DFT results

Compound	Case	Functional	Remark	Result
ZrO2 glass	one Ne atom, lowest-energy interstitial site of one cell, centre 2.28 Å from the nearest pristine host atom, shortest contact with the host Ne···O 2.48 Å, static configuration	r²SCAN+rVV10	a learned potential made the glass	Bader charge of Ne -0.05 e; largest displacement of an atom of the glass 0.30 Å; strain energy of the glass 0.12 eV
amorphous InGaZnO4	O atom (neighbours Ga at 1.84 Å (which has 4 O), In at 2.10 Å (6 O), In at 2.20 Å (5 O)), defect-free, quenched sample 5, 1 eV broadening, energy scale calibrated to ZnO's measured peak	LAK with a full core hole on r²SCAN geometries	not checked against measurements; a learned potential made the glass	peak cross-section of the O K-edge absorption (1st of 4 peaks) 1.04 Mb; peak cross-section of the O K-edge absorption (2nd of 4 peaks) 0.86 Mb; peak cross-section of the O K-edge absorption (3rd of 4 peaks) 0.69 Mb; peak cross-section of the O K-edge absorption (4th of 4 peaks) 0.39 Mb
single water molecule incorporated molecularly or as two hydroxyl groups in amorphous indium gallium zinc oxide (In:Ga:Zn = 5:1:6)	Fermi level at the conduction band minimum, against water vapour	r2SCAN meta-GGA	a learned potential made the glass; not checked against measurements, and a related check on crystals missed; without dispersion	standard deviation over sites beside voids of the formation energy (charge 0, as two hydroxyls) 0.30 eV; standard deviation over sites beside voids of the formation energy (charge 0, as a whole molecule) 0.36 eV
amorphous In-Ga oxide (In:Ga = 1:1)	O atom (bonded to 4 In; 2.96 Å from the defect) at interstitial H (charge -1; as a hydroxyl; nearest metals Ga at 2.4 Å, In at 2.6 Å, Ga at 2.9 Å, Ga at 3.0 Å and Ga at 3.1 Å)	LAK on r²SCAN geometries	such values missed their lab check; a learned potential made the glass; metals trap two of the electrons, and in HSE06 such forms are almost never as stable as charge +1; includes a lasting rearrangement of the glass	quadrupole coupling C_Q of ¹⁷O 2.60 MHz